Computed values

[PET-OMat-S (machine-learned potential)] Cu3AgSb4 (space group No. 8): volume = 20.2 Å³/atom